DFT results

We ran ωB97M-V//r²SCAN+rVV10 on (cyclopentadienyl)tris(dimethylamido)hafnium adsorbed on amorphous SiO2 with 4.1 F per nm² (1.45 nm² cell) (remark: not checked against measurements; one patch of a glass that a learned potential made; the slab has a lower form) and found that its non-dissociative adsorption energy (negative if bound) is -1.03 eV.
When (cyclopentadienyl)trimethoxohafnium adsorbed on a full inhibitor layer of (dimethylamino)trimethylsilane (bound by SiMe3(NMe2) → SiC5H14N* + ½ H2; 2.0 per nm²) on clean W(110) (A = 1.48 nm² per cell) is calculated with rev-vdW-DF2//r²SCAN+rVV10 (remark: not checked against measurements), the non-dissociative adsorption energy (negative if bound) is -0.59 eV.
When tricarbonyl(1,3-cyclohexadiene)ruthenium adsorbed on a full inhibitor layer of butanethiol (bound by BuSH → C4H9S* + ½ H2; 5.7 per nm²), less one molecule per cell, on clean Ru(0001) (A = 1.57 nm² per cell) is calculated with optB88-vdW//r²SCAN+rVV10 (remark: not checked against measurements), the non-dissociative adsorption energy (negative if bound) is -0.66 eV.
When MoO2Br2 adsorbed on a full inhibitor layer of acetic acid (bound by AcOH + NH2* → C2H3O2* + NH3; 4.3 per nm²) on amorphous Si<sub>3</sub>N<sub>4</sub> with 4.3×10¹⁴ cm⁻² NH<sub>2</sub> and 4.3×10¹⁴ cm⁻² NH (A = 1.16 nm² per cell) is calculated with optB88-vdW//r²SCAN+rVV10 (remark: not checked against measurements; one patch of a glass that a learned potential made; the slab has a lower form), the non-dissociative adsorption energy (negative if bound) is -1.01 eV.